Calculations on diffusion of interstitial Au in niobium subnitride (Nb2N) (P-31m, no. 162) with RPBE on r2SCAN geometries (remark: not checked against measurements; a lower, disordered structure isn't counted) yield a migration barrier (within the (001) plane) of 1.08 eV, a upper bound on the migration barrier (in all three dimensions) of 2.13 eV and a solution energy at the highest saddle (against bulk Au) of 7.54 eV.
With DFT (r2SCAN), we obtain for the C_i–C_i complex in cubic diamond (carbon) (charge -1, C1 symmetry, local vibrational mode: the 6th highest of 9 found about its light atoms) a share of the mode's kinetic energy (on a C 1.43 Å from the defect's C) of 0.14, a share of the mode's kinetic energy (on the defect's C with the longer distance to its nearest C) of 0.12, a share of the mode's kinetic energy (on a C 1.42 Å from the defect's C) of 0.04 and a share of the mode's kinetic energy (on a nearby C) of 0.04.
Calculations on a Zn atom (bonded to 5 O; to 4 O without the defect; 2.56 Å from the defect) at interstitial H (charge -1; as a hydroxyl; nearest metals Zn at 2.6 Å, Ga at 2.6 Å, Zn at 2.7 Å, Zn at 2.8 Å and Ga at 2.9 Å) in amorphous Ga-Zn oxide (Ga:Zn = 1:1) with DFT (r2SCAN) (remark: such values missed their lab check; a learned potential made the glass; metals trap two of the electrons) yield a quadrupole coupling C_Q of ⁶⁷Zn of -21.8 MHz and a field-gradient asymmetry η of 0.45.
With r2SCAN+rVV10, we obtain for the etch step (*Si)(*SiF)2SiF + F2(g) → (*Si)(*SiF)SiF2 + *SiF2 (F2 breaking the Si-Si chain bond) on F-terminated Si(110) (one F per surface Si atom) (in-plane cell area of 1.25 nm²) (remark: this method missed its lab check on barriers; a lower path may exist; for an etchant aimed at that atom, though a free one may go elsewhere; the molecule's second half may instead land elsewhere or escape) a reverse barrier of 7.05 eV.
With hybrid DFT (HSE06), we obtain for wurtzite-type GaN with magnesium substituted on 16.7% and tin on 16.7% of the cation sites (fully relaxed, single Ga32Mg8Sn8N48 SQS, single domain) (remark: not checked against measurements) an elastic constant C11 of 308 GPa, an elastic constant C12 of 120 GPa, an elastic constant C13 of 93 GPa, an elastic constant C33 of 316 GPa and an elastic constant C44 of 84 GPa.
Calculations on the oxygen interstitial (O_i) in the vicinity of the SiO2–4H-SiC(1-100) interface (in 4H-SiC at 1.8 Å from interface 2, charge-dependent bonding: 1 C + 1 Si (+2), 3 Si (-2)) with TASK (remark: one site in one model; a metastable level in HSE06; includes a wider rearrangement of the stack; the same calculation in HSE06 missed its lab check) yield a transition level above valence band of 4H-SiC (-1/-2) of 1.96 eV.
Calculations on the gas-phase abstraction Ru(EtCp)2 + F → Ru(cyclo[C(CHCH3)CHCHCHCH])(EtCp) + HF with ωB97M-V//ωB97X-D3(BJ) (remark: this method missed its lab check on activation energies) yield an activation enthalpy at 298 K (from separated reactants, doublet path) of -120.9 kJ/mol.
Calculations on an added Si atom (bonded to 3 N at 1.68 to 1.70 Å; 1.3 Å into the GaN from the interface at the Ga face (0001) of GaN) at a Ga dangling bond (backed by three N) with Si in place of the Ga (charge +2; 1.3 Å into the GaN from the interface at the Ga face (0001) of GaN) in a stack of SiO2/GaN (polar faces) with hybrid DFT (HSE06) (remark: one small model of the interface) yield an intrinsic-atomic-orbital (IAO) charge of Si (ground state) of 1.51 e.